| Compound | Space group | Case | Functional | Remark | Result |
|---|---|---|---|---|---|
| Au<sub>2</sub>MgScSi<sub>2</sub> | P-6m2, #187 | (10-10) facet, terminated by Mg (out of ScMg), with 2 Au beneath | r2SCAN meta-GGA | - | E<sub>vac</sub> − E<sub>F</sub> 3.39 eV |
| WIrTe<sub>4</sub> | Cm, #8 | - | r2SCAN+rVV10 | - | energy above hull (E<sub>hull</sub>) 90 meV/atom; E<sub>coh</sub> per atom 4.47 eV per atom; ρ<sub>calc</sub> 9.26 g/cm³; formation energy with SOC -0.114 eV per atom |
| Hf<sub>7</sub>Ca<sub>2</sub>O<sub>16</sub> | R-3, #148 | vanadium substitutional on hafnium, site 3a: 0 0 0 | r2SCAN with HSE06 band edges | further charges may be stable | (0/+1) level relative to the valence band maximum 2.40 eV; (0/+1) level's depth below the conduction band minimum 3.57 eV; (-1/0) level relative to the valence band maximum 3.23 eV; (-1/0) level's depth below the conduction band minimum 2.74 eV; (-2/-1) level relative to the valence band maximum 4.53 eV; (-2/-1) level's depth below the conduction band minimum 1.45 eV |
| BaB<sub>2</sub>F<sub>8</sub> | C2/m, #12 | (11-1) facet, terminated by 2 F, with F beneath | r2SCAN meta-GGA | - | outward shift δz of outer F atoms with respect to mid-slab -0.05 Å |
| Ge<sub>0.933</sub>Ru<sub>0.067</sub>Te | R3m, #160 | statistically disordered mixed crystal | r2SCAN+rVV10 | - | formation enthalpy -0.01 eV per atom |
| Pd<sub>2</sub>YbSi<sub>2</sub> | I4/mmm, #139 | (101) facet, terminated by a half layer of Yb, with Pd beneath | r2SCAN meta-GGA | - | surface energy per unit area 1.44 J/m2 |
| InMg<sub>2</sub>CuSe<sub>4</sub> | Cm, #8 | (110) facet, Se-terminated, with Mg, Se and In beneath and, on the other side, Cu-terminated, with Se beneath | r2SCAN+rVV10 | - | average surface energy of the two slab faces 0.59 J/m2; mean direction-averaged surface stress (tensile positive) 0.4 N/m |
| IrInLaO<sub>6</sub> | P-31c, #163 | (10-10) facet, terminated by In (out of InIrO<sub>2</sub>), with 2 O, IrO<sub>2</sub> (out of InIrO<sub>2</sub>), 2 O, 2 La, 2 O and InIrO<sub>2</sub> beneath | r2SCAN meta-GGA | - | local moment on the iridium atoms nearest the surface 1.11 μB |
| Ni<sub>3</sub>B<sub>2</sub>O<sub>6</sub> | Pnnm, #58 | (010) facet, O-terminated, with a half layer of B, 2 O and 3 Ni beneath, from the bulk band edges | r2SCAN+U | - | conduction band minimum below the vacuum level 4.57 eV |
| La<sub>5</sub>O<sub>2</sub>NS<sub>4</sub> | C2/m, #12 | H<sub>i</sub>, in the growth limit that most favours this defect | r2SCAN with HSE06 band edges | - | E<sub>f</sub>(q = +1, E<sub>F</sub> = E<sub>VBM</sub>) -1.17 eV; E<sub>f</sub>(q = -1, E<sub>F</sub> = E<sub>VBM</sub>) 2.24 eV |
| Sr2RhTaO6 | I4/m | Rh on Ta's site | r2SCAN with HSE06 band edges | further charges may be stable | PL band width W(300 K) for hole capture by the -2 state 0.36 eV |
| RuP | Pnma | (101) surface, ending in P over P and Ru | r2SCAN meta-GGA | - | surface energy per unit area 1.49 J/m2 |
| AgLaTeS | R-3m, #166 | (10-17) facet, S-terminated, with Te beneath | r2SCAN+rVV10 | - | surface energy per unit area 0.50 J/m2 |
| Ca3SbBO3 | P63/mmc | B vacancy | r2SCAN with HSE06 band edges | further charges may be stable | photoluminescence linewidth at 300 K for recombination of a conduction-band electron with the defect in charge state -2 0.53 eV |
| KLiWO<sub>4</sub>·H<sub>2</sub>O | Pbca, #61 | neutral V<sub>H</sub>, Wyckoff 8c, x = 0.25, y = 0.64, z = 0.47, hydrogen-rich | r2SCAN meta-GGA | - | formation enthalpy 3.13 eV |
| beta-Cu<sub>2</sub>P<sub>2</sub>O<sub>7</sub> | - | (11-1) facet, O-terminated, with O beneath, from the bulk band edges | r2SCAN meta-GGA | - | conduction band minimum below the vacuum level 6.56 eV |